First-principles data

Task: estimate the HSE result for HfOSe (P4/nmm) (on the lattice of HfOS).
Answer: calculated energy band gap 1.24 eV

Q: What does M05-2X give for InNbO4 (Cmcm)?
A: The calculated energy band gap is 8.13 eV.

Task: estimate the HSE12 result for Pt2Pd2In (Immm).
Answer: calculated energy band gap 0.00 eV

Task: estimate the r²SCAN50 result for BaGa2Te4 (P4/nbm) (on the lattice of BaIn2Te4).
Answer: calculated energy band gap 3.45 eV

Task: estimate the HSE result for AuCu2SiS4 (I-42m).
Answer: calculated energy band gap 0.00 eV

Q: What does SCAN give for ScNi2P2 (I4/mmm)?
A: The calculated energy band gap is 0.00 eV.

Task: estimate the HSE12 result for CsRbTeF4Br2 (I-4m2).
Answer: calculated energy band gap 3.55 eV

Q: What does HSEsol give for L12-ordered Pt3Ni?
A: The calculated energy band gap is 0.00 eV.

Task: estimate the HISS result for Cd2ZnSTe2 (Imm2).
Answer: calculated energy band gap 1.78 eV

Task: estimate the HSE result for YRhAuCu (Pmmm).
Answer: calculated energy band gap 0.00 eV

Task: estimate the GW (G₀W₀@r²SCAN) result for CsScSe2 (R-3m).
Answer: calculated energy band gap 2.79 eV

Q: What does HSE give for Mg4Pt2GaSi (P-6m2)?
A: The calculated energy band gap is 0.00 eV.

Task: estimate the HSE result for V2AgGa (P4/mmm).
Answer: calculated energy band gap 0.00 eV

Task: estimate the HSE result for LiCuAl2S4 (I-4) (on the lattice of LiCuAl2Se4).
Answer: calculated energy band gap 3.13 eV

Q: What does HSE give for La2BiO2 (I4/mmm) (+1.6% biaxial strain in the (001) plane)?
A: The calculated energy band gap is 0.00 eV.

Task: estimate the HSE result for MgCuO2 (Cmme) (+3% uniaxial strain along [010], other dimensions held).
Answer: calculated energy band gap 0.00 eV

Q: What does HSE give for CdZn3Se2Te2 (R3m) (+2.25% uniaxial strain along [11-20], other dimensions held)?
A: The calculated energy band gap is 0.84 eV.

Task: estimate the HSEsol result for Ti4AsInN2 (P-6m2).
Answer: calculated energy band gap 0.00 eV

Task: estimate the HSE12s result for WCu5 (C2/m).
Answer: calculated energy band gap 0.00 eV

Q: What does DD-RSH-CAM give for scheelite-type SrMoO4 (I4_1/a) (+4.5% biaxial strain in the (100) plane)?
A: The calculated energy band gap is 7.10 eV.

Q: What does HSE give for SrBi2O6 (P-31m)?
A: The calculated energy band gap is 2.77 eV.
In the lab, it shows an optical gap of 2.0 eV (diffuse reflectance).

Q: What does r²SCAN+SOC give for Rh3Zn (P6_3/mmc)?
A: The calculated energy band gap is 0.00 eV.

Task: estimate the HSE result for chalcopyrite AgGaTe2.
Answer: calculated energy band gap 1.19 eV
Measurements on it find a band gap of 1.32 eV (chalcopyrite, direct).

Task: estimate the GW (G₀W₀@HSE06) result for Li2TiF6 (P-31m).
Answer: calculated energy band gap 9.55 eV